Q: What does rev-vdW-DF2 give for an ordered monolayer of the alkyne C20H38 (R-C≡CH → RCC* + ½ H2, R = octadecyl) on Ta(110) (clean surface) (5.21 molecules per square nanometre, with 2 in the computational cell)?
A: The N_gauche in the tails is 0 per cell, the mean molecule–substrate bond count is 6 per molecule and the mean d(C_mol–Ta_surf) is 2.23 Å.

Q: What does rev-vdW-DF2 give for an ordered monolayer of the silanetriol C11H27NO3Si (O-H* + R-Si(OH)3 → O-Si(OH)2R* + H2O, R = 11-aminoundecyl) on fully OH-capped 4H-SiC(0001) surface, one OH per topmost Si (3.49 molecules per square nanometre, with 2 in the computational cell) (remark: on the hexagonally stacked one of this polytype's two terraces; the silanes aren't cross-linked)?
A: The N_gauche in the tails is 0 per cell, the mean molecule–substrate bond count is 1 per molecule and the mean d(Si_mol–O_surf) is 1.65 Å.

Task: estimate the rev-vdW-DF2 result for an ordered monolayer of the amine C4H11N (R-NH2 → RNH2*, R = butyl) on Ag(111) (clean surface) (5.56 molecules per square nanometre, with 2 in the computational cell) (remark: not every molecule is bonded to the surface).
Answer: N_gauche in the tails 0 per cell, mean molecule–substrate bond count 0.5 per molecule and bond length between the molecule's anchoring N atom and the substrate Ag 2.41 Å

Q: What does rev-vdW-DF2 give for an ordered monolayer of the sulfonic acid C12H26O3S (R-SO3H → RSO3* + ½ H2, R = dodecyl) on Ni(111) (clean surface) (3.85 molecules per square nanometre, with 1 in the computational cell)?
A: The N_gauche in the tails is 0 per cell, the mean molecule–substrate bond count is 2 per molecule and the mean d(O_mol–Ni_surf) is 1.96 Å.

Task: estimate the rev-vdW-DF2 result for an ordered monolayer of the thiol C6H5F9S (R-SH → RS* + ½ H2, R = 1H,1H,2H,2H-perfluorohexyl) on Au(111) (clean surface) (2.29 molecules per square nanometre, with 1 in the computational cell) (remark: without the metal adatoms that real thiolates bind; without the herringbone reconstruction).
Answer: N_gauche in the tails 0 per cell, mean molecule–substrate bond count 2 per molecule and mean d(S_mol–Au_surf) 2.47 Å

Task: estimate the rev-vdW-DF2 result for an ordered monolayer of the carboxylic acid C19H38O2 (R-COOH → RCOO* + H*, R = octadecyl, H* on a surface anion) on bare rutile SnO2(110) (4.66 molecules per square nanometre, with 2 in the computational cell) (remark: sensitive to the slab's thickness; not every molecule is bonded to the surface; protons moved, so the layer isn't quite the equation's product).
Answer: N_gauche in the tails 0 per cell, mean molecule–substrate bond count 1 per molecule and mean d(O_mol–Sn_surf) 2.17 Å

Task: estimate the rev-vdW-DF2 result for an ordered monolayer of the amine C8H19N (R-NH2 → RNH2*, R = octyl) on pristine Ta-terminated θ-TaN (0001) surface (3.84 molecules per square nanometre, with 2 in the computational cell).
Answer: N_gauche in the tails 0 per cell, mean molecule–substrate bond count 1 per molecule and mean d(N_mol–Ta_surf) 2.33 Å

Task: estimate the rev-vdW-DF2 result for an ordered monolayer of the carboxylic acid C7H5F9O2 (R-COOH → RCOO* + H*, R = 1H,1H,2H,2H-perfluorohexyl, H* on a surface anion) on bare monoclinic WO3(001) (3.69 molecules per nm², 2 per cell) (remark: protons moved, so the layer isn't quite the equation's product).
Answer: N_gauche in the tails 0 per cell, mean molecule–substrate bond count 1 per molecule and mean d(O_mol–W_surf) 2.23 Å

Q: What does rev-vdW-DF2 give for an ordered monolayer of the carboxylic acid C12H25NO2 (R-COOH → RCOO* + ½ H2, R = 11-aminoundecyl) on clean (110) facet of RuAl (3.19 molecules per square nanometre, with 2 in the computational cell) (remark: r2SCAN+rVV10's magnetism here may be an artefact)?
A: The N_gauche in the tails is 0 per cell, the mean molecule–substrate bond count is 2 per molecule, the bond length between the molecule's anchoring O atom and the substrate Al is 1.88 Å and the mean d(O_mol–Ru_surf) is 2.14 Å.

Q: What does rev-vdW-DF2 give for an ordered monolayer of the amine C12H27N (R-NH2 → RNH2*, R = dodecyl) on bare ZrN(100) (4.77 molecules per nm², 1 per cell)?
A: The N_gauche in the tails is 0 per cell, the mean molecule–substrate bond count is 1 per molecule and the bond length between the molecule's anchoring N atom and the substrate Zr is 2.45 Å.

Task: estimate the rev-vdW-DF2 result for an ordered monolayer of the alkyne C12H5F17 (R-C≡CH → RCC* + ½ H2, R = 1H,1H,2H,2H-perfluorodecyl) on clean (100) facet of TiN (3.74 molecules per square nanometre, with 2 in the computational cell).
Answer: N_gauche in the tails 0 per cell, mean molecule–substrate bond count 2 per molecule and mean d(C_mol–Ti_surf) 2.33 Å

Q: What does rev-vdW-DF2 give for an ordered monolayer of the sulfonic acid C4H10O3S (R-SO3H → RSO3* + H*, R = butyl, H* on a surface anion) on bare rutile TiO2(110) (5.23 molecules per nm², 2 per cell) (remark: sensitive to the slab's thickness; not every molecule is bonded to the surface; protons moved, so the layer isn't quite the equation's product)?
A: The N_gauche in the tails is 0 per cell, the mean molecule–substrate bond count is 1 per molecule and the mean d(O_mol–Ti_surf) is 2.10 Å.